Simulation summary

crystal; symmetry; method; remark; ΔE for release of Mn(s) [eV per Mn atom]
tetragonal Heusler Rh₂MnSb; -; r²SCAN; the crystal is unstable; 0.62
Heusler Rh₂MnSn; Fm-3m; r²SCAN; -; 1.27
antiperovskite Mn3RhN; Pm-3m; r²SCAN; -; 0.52